We ran HISS on substitutional tin (Sn_Zn) near the interface in an amorphous Al2O3-on-InGaZn4O7 stack, both layers amorphous (4-coordinated site (all O) in amorphous InGaZn4O7, 2.7 Å away from interface 2) (remark: one site in one model; the glass itself may hold the carrier; not converged with the cell's size; the same calculation in HSE06 missed its lab check) and found that its thermodynamic charge-state transition energy (+2/0) measured from the valence band top of amorphous InGaZn4O7 is 2.91 eV.
When nitrogen on the oxygen site with added hydrogen near the interface of a-HfO2 on a-InGaZn4O7 (at a depth of 2.7 Å in amorphous InGaZn4O7 from interface 1) is calculated with HISS (remark: one site in one model; the glass itself may hold the carrier; the passivant doesn't stay bonded at the defect; includes a wider rearrangement of the stack; an unsure charge correction; its depth differs with its charge; the same calculation in HSE06 missed its lab check), the thermodynamic charge-state transition energy (+6/+5) measured from the valence band top of amorphous InGaZn4O7 is 0.74 eV and the thermodynamic charge-state transition energy (+5/0) measured from the valence band top of amorphous InGaZn4O7 is 2.72 eV.